First-principles data

According to RPBE//rev-vdW-DF2, the elementary step HCl* + O* → OH* + Cl* on NiSi(111) with mixed Ni/Si termination (remark: not checked against measurements) has a reaction energy (each species adsorbed separately) of -1.47 eV.